We ran PBE0 on monoclinic LaO4Ta [P2/c] (+1% uniaxial strain along [001]) and found that its computed minimum direct band gap is 6.573 eV.
When orthorhombic ordered Hf0.5Zr0.5O2 [Cmmm] is calculated with GW (G0W0@PBE), the computed minimum direct band gap is 5.321 eV.
We ran HSE06@PBE on Mg3ZnCd2S3Se3 [Cm] (+3% uniaxial strain along [010], other dimensions held) and found that its computed minimum direct band gap is 2.467 eV.
We ran DFT-PBEsol on CsLiTa2O6 [Fm-3m] and found that its computed minimum direct band gap is 2.063 eV.
When tetragonal ordered Si0.5Ge0.25Sn0.25 [P-4m2] (-3% uniaxial strain along [001], other dimensions held) is calculated with DFT (LDA) (remark: doubtful: the gap is so narrow that the bands may be crossed or inverted), the computed minimum direct band gap is 0.093 eV.
When Sn3S4Se2 [P-3m1] (+1.5% biaxial strain in the (0001) plane) is calculated with B3LYP, the computed minimum direct band gap is 2.075 eV.
We ran DFT (LDA) on rhombohedral ordered Si0.5Ge0.5 [R-3m] and found that its computed minimum direct band gap is 0.432 eV.
When monoclinic Bi4SSeTe4 [C2/m] is calculated with hybrid DFT (HSE06), the computed minimum direct band gap is 0.435 eV.